Computed values

We ran r²SCAN on an Al atom occupying a Ge lattice site in La2GeMoO8 (I-4) (1 in every 5 substituted) and found that its total spin moment ms of the cell is 1 Bohr magnetons and its maximum atom-resolved spin moment is 0.194 Bohr magnetons. We ran r²SCAN on a Cu atom occupying an Ag lattice site (next to 2 Ag and 10 Au) in Au13Ag3 (Amm2) (1 in every 6 substituted) (remark: doubtful) and found that its near-Fermi-level density of states (DOS, window half-width ≈ 0.4 eV) is 0.255 states/eV per atom. When Hf3GeN2 (P6_3/mmc) is calculated with GGA-PBEsol, the compression modulus is 208 GPa. When FrTlCl3(110) surface (Fm-3m) (film 7.8 angstroms in thickness) is calculated with HSE, the electron affinity is 4.0 eV. When KRuO3(10-11) surface (R-3m) (film 17.9 angstroms in thickness) is calculated with HSE (remark: doubtful: it includes the strain energy of another functional's geometry), the γ_surf is 0.1 J/m2. When Y8CP3S4 (R-3m) is calculated with HSE, the near-Fermi-level density of states (DOS, window half-width ≈ 0.4 eV) is 0.234 states/eV per atom. We ran PBEsol+D3(BJ) on CdZn5S4Te2 (P3m1) and found that its calculated energy separation between the highest filled and lowest empty states is 0.139 eV. When a Se atom occupying a S lattice site (site 2 of 3) in Ta2PdS6 (C2/m) (1 in every 18 substituted) is calculated with optB88-vdW (remark: doubtful: it includes the strain energy of another functional's geometry), the substitution energy E_sub is 0.6 eV. We ran EAM (force field) on WPd7 (I4/mmm) and found that its C44 is 66.93 GPa and its Poisson's ratio νH in the Hill approximation is 0.397. We ran PET-OMat-S (machine-learned potential) on Sc2PtNiZn4 (Amm2) and found that its Debye characteristic temperature from elastic data is 238.1 K. When a neutral Ti antisite on the Sr site in Sr2ZrTiO6 (C2/m) (30-atom supercell) is calculated with r²SCAN, the mean outward displacement of first-shell atoms from the defect site is -0.472 Å and the largest atomic shift in the host crystal is 0.730 Å. We ran r²SCAN+D3(BJ) on BaCuSb (P6_3/mmc) and found that its volume per atom is 29 A^3/atom. We ran r²SCAN on a neutral F vacancy in Rb2TcF6 (P-3m1) (27-atom cell, from the pure elements) and found that its formation energy E_f is 4.6 eV. When an Ag atom occupying a Cd lattice site (next to 1 S and 3 Te) in Cd3STe2 (P3m1) (with 3.7% silver) is calculated with OFR2, the calculated widest gap in the density of states around EF is 0.241 eV and the calculated energy separation between the highest filled and lowest empty states is 0.000 eV. We ran HSE on Ag2In2Sn(101) surface (P4/mbm) (film 6.1 angstroms in thickness) (remark: doubtful: it includes the strain energy of another functional's geometry) and found that its γ_surf is 0.4 J/m2. When the neutral Ba vacancy in Ba2Pt8As (Cm) (33-atom cell, chemical potentials of the pure elements) is calculated with GGA-PBEsol, the formation energy E_f is 4.8 eV. We ran vdW-DF-C09 on the neutral O vacancy (next to 1 Sn and 2 Zn) in Sn2ZnO3 (Pmn2_1) (24-atom cell, chemical potentials of the pure elements) (remark: doubtful: it includes the strain energy of another functional's geometry) and found that its formation energy E_f is 3.9 eV. We ran HSE12 on a neutral Zn antisite on the Al site (next to 6 Al and 6 Zn) in Zn2Al3 (P-3m1) (35-atom supercell) and found that its near-Fermi-level density of states (DOS, window half-width ≈ 0.4 eV) is 0.310 states/eV per atom. We ran HSE on a Ca atom occupying a Ba lattice site in BaAgBi (P6_3/mmc) (1 in every 8 substituted) and found that its calculated energy separation between the highest filled and lowest empty states is 0.000 eV. When a neutral Sr vacancy (11-fold site) in Sr6RhGa2 (P31m) (27-atom cell, from the pure elements) is calculated with r²SCAN, the formation energy E_f is 1.2 eV. We ran SOGGA11 on a neutral V-on-Nb antisite in NbV2Ga2 (P4/mbm) (30-atom cell) and found that its near-Fermi-level density of states (DOS, window half-width ≈ 0.4 eV) is 0.646 states/eV per atom. When Ti3Mo13 (Amm2) is calculated with optB88-vdW, the near-Fermi-level density of states (DOS, window half-width ≈ 0.4 eV) is 0.625 states/eV per atom. When CsKNaP (P-3m1) is calculated with HSE, the calculated minimum direct band gap is 0.755 eV. We ran HSE on a neutral Ta antisite on the Pt site (site 4 of 4) in Ta2Pt9In (P4/mmm) (24-atom supercell) and found that its near-Fermi-level density of states (DOS, window half-width ≈ 0.4 eV) is 0.319 states/eV per atom.